Simulation summary

ScInAl2O6 (space group R3) by GGA-PBE => heat of formation -2.66 eV/atom
SiCO$_4$ (space group #20), nitrogen substitutional on oxygen (site 1 of 2), doped with 12.5% nitrogen by PBE+D3(BJ) => calculated largest E$_g$ near the Fermi energy 4.780 eV, calculated ε(lowest unoccupied) − ε(highest occupied) 0.901 eV
W$_3$TiTe$_6$S$_2$, nanosheet by GGA-PBEsol => nearest-neighbor distance averaged over all atoms 2.546 Å, height difference Δz between the highest and lowest atoms 3.758 Å, cell length a 6.911 Å, unit-cell edge length b 11.98 Å, mean interatomic distance between tungsten and its 6 nearest neighbouring atoms 2.652 Å, mean interatomic distance between titanium and its 6 nearest neighbouring atoms 2.638 Å
ordered Ta$_{0.5}$Nb$_{0.5}$N (space group #44), (100) surface plane, 4.4 Å thick film by GGA-PBEsol => vacuum work function 4.06 eV
Al$_2$Ru$_3$Nb (space group #164) by GGA-PBE (remark: without LO-TO splitting) => highest optical phonon frequency at Γ 318 cm^-1
BP (boron phosphide) (space group #194), nanosheet, 2L by r²SCAN => electron effective mass m* 0.09 m₀
Sb4Se3Te3, sheet by r²SCAN => cell length a 4.162 Å, unit-cell edge length b 7.165 Å, height difference Δz between the highest and lowest atoms 7.574 Å
InCuAg$_2$ (space group #156), (11$\bar{2}$0) surface plane, 4.5 Å thick film by GGA-PBEsol => vacuum work function 4.51 eV
NiAs-type chromium monotelluride, (10$\bar{1}$0) surface plane, 14.3 Å thick film by GGA-PBE => nearest-neighbor distance averaged over all atoms 2.837 Å, distance between the top and bottom atomic planes of the slab 13.16 Å, shortest interatomic contact 2.829 Å
Sr$_2$KAsI$_2$ (space group #187), (11$\bar{2}$0) surface plane, 9.0 Å thick film by PBEsol+D3(BJ) => CBM depth below vacuum 1.83 eV
gamma-CuTi-type AgZr, (001) surface plane, 6.5 Å thick film by r²SCAN+rVV10 => vacuum work function 4.04 eV
RuVO4 (space group Cmmm), (010) surface, 6.6 Å film by GGA-PBEsol => DOS near E$_F$ (about ±0.2 eV) 0.708 states/eV per atom
Pd$_2$SrGe$_2$ (space group #139), gold substitutional on palladium, on 1 of 10 sublattice sites by GGA-PBEsol => ΔE$_{sub}$ 0.54 eV
EuGe2-type calcium disilicide (space group #164), (11$\bar{2}$0) surface plane, 9.7 Å thick film by LDA (remark: doubtful: it includes the strain energy of another functional's geometry) => surface energy γ 1.02 J m-2
Ge2SiC (space group P3m1), (11-20) surface, 8.7 Å film by r²SCAN => CBM depth below vacuum 4.49 eV
zinc-blende gallium nitride, (110) surface plane, 9.6 Å thick film by MACE-MPA-0 (machine-learned potential) => surface energy γ 1.54 J m-2
AlBN$_2$ (space group #160), (11$\bar{2}$0) surface plane, 4.3 Å thick film by GGA-PBE => CBM depth below vacuum 3.88 eV
ordered Ga$_{0.2}$Al$_{0.8}$P$_{0.8}$As$_{0.2}$ (space group #8) by GGA-PBE => cell length a 13.02 Å, unit-cell edge length b 3.926 Å, unit cell dimension c 9.614 Å
SrGe2 (space group P-3m1), neutral Sr vacancy, 27-atom cell, Sr-rich by PBE+D3(BJ) (remark: doubtful: it includes the strain energy of another functional's geometry) => E$_f$ 3.32 eV
NbTiC$_2$ (space group #166), tantalum substitutional on titanium, on 1 of 7 sublattice sites by r²SCAN => cell length a 3.126 Å, unit cell dimension c 15.31 Å, mean distance between the dopant and its 6 nearest neighbours 2.206 Å, relative change in mean atomic volume 0.692 %
Ni$_7$Zr$_4$Ge$_6$ (space group #229) by GGA-PBE => volume per atom 14.8 Å³/atom
cadmium germanium phosphide chalcopyrite, gold substitutional on cadmium, on 1 of 8 sublattice sites by GGA-PBEsol => ΔE$_{sub}$ 0.66 eV
WTi$_2$Si$_6$ (space group #21) by r²SCAN => heat of formation -0.46 eV/atom
Nb$_2$C (diniobium carbide) (space group #164), (11$\bar{2}$0) surface plane, 7.8 Å thick film by GGA-PBEsol => DOS near E$_F$ (about ±0.2 eV) 0.622 states/eV per atom